First-principles data

(0001)-oriented α-quartz (SiO2) with 9.7 × 10¹⁴ geminal surface hydroxyls per cm², etch step (*O)SiF3 + PF5(g) → *OPF4 + SiF4(g) (PF5 breaking the last Si-O back bond; once the site has reacted with 1 HF), simulation box with 1.44 nm² in-plane area by HSE06-D3(BJ)//r2SCAN+rVV10 (remark: r2SCAN+rVV10 missed its lab check on barriers; the saddle covers only part of the step) => activation barrier (from the adsorbed state) 3.18 eV, transition-state energy (relative to the separated reactants) 2.99 eV
Si(100)-(2×1):H with one H on each dimer atom, etch step (*Si)2SiF2 + HF(g) → (*Si)SiF3 + *SiH (HF breaking the Si-Si back bond; once the site has reacted with 1 HF), periodic surface cell, 1.18 nm² in area by r2SCAN+rVV10 (remark: this method missed its lab check on barriers) => activation barrier (from the adsorbed state) 1.44 eV, transition-state energy (relative to the separated reactants) 1.14 eV, reverse barrier 2.43 eV